First-principles data

When Ba1 O8 P2 Pd1 [C2/m] is calculated with r2SCAN meta-GGA, the bulk/shear modulus ratio is 1.77, the longitudinal wave speed c<sub>L</sub> is 5.35 km s⁻¹, the transverse acoustic velocity is 3.04 km s⁻¹, the average acoustic velocity is 3.38 km s⁻¹, the θ<sub>D</sub> is 423 K and the minimum lattice thermal conductivity κ<sub>min</sub> is 1.1 W m-1 K-1.
When Ca2 Rh1 Zn2 [Immm] is calculated with r2SCAN meta-GGA (remark: metallic, and in good metals electrons carry most of the heat), the bulk/shear modulus ratio is 2.93, the longitudinal wave speed c<sub>L</sub> is 4.05 km s⁻¹, the transverse acoustic velocity is 1.96 km s⁻¹, the average acoustic velocity is 2.20 km s⁻¹, the θ<sub>D</sub> is 236 K and the minimum lattice thermal conductivity κ<sub>min</sub> is 0.57 W m-1 K-1.
When BiTi2TaO8 [C2/m] is calculated with r2SCAN meta-GGA, the bulk/shear modulus ratio is 1.61, the longitudinal wave speed c<sub>L</sub> is 5.31 km s⁻¹, the transverse acoustic velocity is 3.10 km s⁻¹, the average acoustic velocity is 3.44 km s⁻¹, the θ<sub>D</sub> is 438 K and the minimum lattice thermal conductivity κ<sub>min</sub> is 1.2 W m-1 K-1.
When Ba2 Ni1 Zn4 [I4/mmm] is calculated with r2SCAN meta-GGA (remark: metallic, and in good metals electrons carry most of the heat), the bulk/shear modulus ratio is 2.67, the longitudinal wave speed c<sub>L</sub> is 3.22 km s⁻¹, the transverse acoustic velocity is 1.61 km s⁻¹, the average acoustic velocity is 1.81 km s⁻¹, the θ<sub>D</sub> is 179 K and the minimum lattice thermal conductivity κ<sub>min</sub> is 0.40 W m-1 K-1.
When C<sub>4</sub>H<sub>5</sub>O<sub>4</sub>NS [P-1] is calculated with r²SCAN+rVV10, the bulk/shear modulus ratio is 2.20, the longitudinal wave speed c<sub>L</sub> is 3.43 km s⁻¹, the transverse acoustic velocity is 1.83 km s⁻¹, the average acoustic velocity is 2.04 km s⁻¹, the θ<sub>D</sub> is 285 K and the minimum lattice thermal conductivity κ<sub>min</sub> is 0.87 W m-1 K-1.
We ran r2SCAN meta-GGA on YCoRh2Ga4 [R-3m] (remark: metallic, and in good metals electrons carry most of the heat) and found that its bulk/shear modulus ratio is 2.23, its longitudinal wave speed c<sub>L</sub> is 4.86 km s⁻¹, its transverse acoustic velocity is 2.58 km s⁻¹, its average acoustic velocity is 2.88 km s⁻¹, its θ<sub>D</sub> is 341 K and its minimum lattice thermal conductivity κ<sub>min</sub> is 0.88 W m-1 K-1.
We ran r2SCAN meta-GGA on Ca1 Ge4 La1 Ni4 [P4/mmm] (remark: metallic, and in good metals electrons carry most of the heat) and found that its bulk/shear modulus ratio is 2.45, its longitudinal wave speed c<sub>L</sub> is 4.82 km s⁻¹, its transverse acoustic velocity is 2.48 km s⁻¹, its average acoustic velocity is 2.78 km s⁻¹, its θ<sub>D</sub> is 323 K and its minimum lattice thermal conductivity κ<sub>min</sub> is 0.83 W m-1 K-1.
When Bi3 La1 Se6 [P2<sub>1</sub>/m] is calculated with r²SCAN+rVV10, the bulk/shear modulus ratio is 2.42, the longitudinal wave speed c<sub>L</sub> is 2.99 km s⁻¹, the transverse acoustic velocity is 1.54 km s⁻¹, the average acoustic velocity is 1.73 km s⁻¹, the θ<sub>D</sub> is 167 K and the minimum lattice thermal conductivity κ<sub>min</sub> is 0.36 W m-1 K-1.